First-principles data

## non-crystalline In-Zn oxide of metal composition In:Zn = 1:5, In atom (with a share of the trapped electrons; neighbours O at 2.09, 2.15, 2.22 and 2.27 Å; nearest metal Zn at 2.61 Å; 2.78 Å from the defect) at interstitial H (charge -1; as a hydroxyl; nearest metals Zn at 2.3 Å, Zn at 2.5 Å, Zn at 2.5 Å, Zn at 2.5 Å and In at 2.8 Å)
r2SCAN results
remark: not checked against measurements; a learned potential made the glass; it may ionize in a larger cell; metals trap two of the electrons, and in HSE06 such forms are almost never as stable as charge +1; includes a lasting rearrangement of the glass; without the cell's charged background, about 0.2 eV higher per unit of positive charge; with the core hole its sign may differ
initial-state ΔBE(In 1s) vs. the In mean in the defect-free film: -0.15 eV
In 1s binding energy shift without final-state effects, relative to the same atom in the absence of the defect: -0.10 eV

## amorphous In-Ga-Zn-O (In:Ga:Zn = 10:1:1), In atom (bonded to 6 O; 3.28 Å from the defect) at an O vacancy holding one H (charge +1; as H on metal; the missing O was bonded to 1 In, 1 Ga and 1 Zn; nearest metals Ga at 1.8 Å, Zn at 2.0 Å, In at 2.2 Å, In at 3.3 Å and In at 3.7 Å)
r2SCAN results
remark: not checked against measurements; a learned potential made the glass; the structure isn't a minimum in HSE06; without the cell's charged background, about 0.2 eV higher per unit of positive charge; with the core hole its sign may differ
initial-state ΔBE(In 1s) vs. the In mean in the defect-free film: -0.57 eV
In 1s binding energy shift without final-state effects, relative to the same atom in the absence of the defect: -0.01 eV